Formula	Symmetry	System	Functional	Remark	Mean of the two principal surface stresses (tension positive) [N/m]
BBa2N3Sr	P4/mmm	(101) slab, terminated by half a plane of Sr, with Ba beneath	r2SCAN meta-GGA	The ionisation energy lies outside the usual range, so it may be wrong	-0.4
white tin (Sn)	-	(100) slab, Sn-terminated, with Sn beneath	r2SCAN meta-GGA	-	0.2
BaP2	P21/c	(001) slab, P-terminated, with Ba and P beneath	r2SCAN+rVV10	-	0.8
Rb4P2S6·6H2O	P21/c	(010) slab, RbO-terminated, with SH2 beneath	r2SCAN meta-GGA	-	0.2
DyIS	Pmmn	(013) slab, I-terminated, with Dy, I, S, S and Dy beneath	r2SCAN+rVV10	4f levels left out	0.2
MgYZn	P-62m	(10-10) slab, Y-terminated, with Zn beneath	r2SCAN meta-GGA	-	0.2
Ca3GeN3	R-3	(0001) slab, terminated by 3 Ca, with GeN3 beneath	r2SCAN meta-GGA	-	-0.5
Ni2Si3	P63/mmc	(10-13) slab, Ni-terminated, with NiSi beneath	r2SCAN meta-GGA	-	-1.4
Cu4In2ScTi	P4/mmm	(101) slab, terminated by half a plane of In, with Cu beneath	r2SCAN meta-GGA	-	1.8
CsSbS2	P21/c	(110) surface, ending in Cs over S	r2SCAN+rVV10	-	0.1
InNTi2 MAX phase	-	(10-10) slab, terminated by half a plane of N, with Ti2In beneath	r2SCAN meta-GGA	-	0.6
Ba3Si2Zn4	C2/m	(001) slab, Zn-terminated, with Ba beneath	r2SCAN meta-GGA	-	0.3
B1 SeY	-	(110) slab, SeY-terminated, with SeY beneath	r2SCAN meta-GGA	-	1.2
CdGeO3 ilmenite	R-3	(0001) surface, ending in Cd over 3 O	r2SCAN meta-GGA	-	-0.8
FePd7	I4/mmm	(101) slab, terminated by half a plane of Fe, with Pd beneath	r2SCAN meta-GGA	-	1.6
Fe2Te2Y5	Cmcm	(021) slab, Y-terminated, with Y and YTe beneath	r2SCAN+rVV10	-	0.8
Ba2Cu2S5Th	C2/m	(10-1) slab, terminated by half a plane of Cu, with S and S beneath	r2SCAN meta-GGA	-	0.3
AlBiS2	C2/c	(20-1) slab, terminated by half a plane of Bi, with S beneath	r2SCAN meta-GGA	-	0.8
Nd3Ni2Sn7	Cmmm	(010) slab, terminated by half a plane of NdSn, with 2 Sn beneath	r2SCAN meta-GGA	-	1.4
ordered TiGe1.5Si0.5	C2221	(110) slab, terminated by half a plane of Ge, with half a plane of Ge and 2 Ti beneath	r2SCAN meta-GGA	-	0.8
BaSiSr	Pnma	(101) slab, Ba-terminated, with Si beneath	r2SCAN meta-GGA	-	0.2
CdSnTe4Tl2	I-42m	(100) slab, terminated by 2 Te, with Tl2CdSn beneath	r2SCAN+rVV10	-	0.3
GeRhSc	Pnma	(100) slab, Sc-terminated, with Rh beneath	r2SCAN meta-GGA	-	0.1
YScZnGa	F-43m	(110) surface, ending in YScZnGa over YScZnGa	r2SCAN meta-GGA	-	1.4